{"compound": "bare, unpassivated (001) surface of the C54 polymorph of TiSi2", "system": "surface Ti atom (bonded to 8 Si, and to Cl of the adsorbate; level with the adsorbate-free surface's top heavy atom; one of 3 alike) beside reacted SiHCl3 (split into Cl2HSi (on Si and Ti) and Cl (on Ti)), adsorbate coverage of 0.64 per nm²", "method": "PBEsol ΔSCF on r²SCAN+rVV10 geometries", "remark": "its lab check passed, but had no case like this; the thin slab distorts; the surface is metastable, as it has a lower form; other products may be lower", "XPS chemical shift of Ti 2p3/2 from the substrate component [eV]": 0.53}
{"compound": "bare, unpassivated (100) TiN", "system": "surface Ti atom (bonded to 5 N, and to C of the adsorbate; level with the adsorbate-free surface's top heavy atom) beside intact adsorbed acetylacetone (enol), adsorbate coverage of 0.86 per nm²", "method": "PBEsol ΔSCF on r²SCAN+rVV10 geometries", "remark": "its lab check passed, but had no case like this", "XPS chemical shift of Ti 2p3/2 from the substrate component [eV]": 0.11}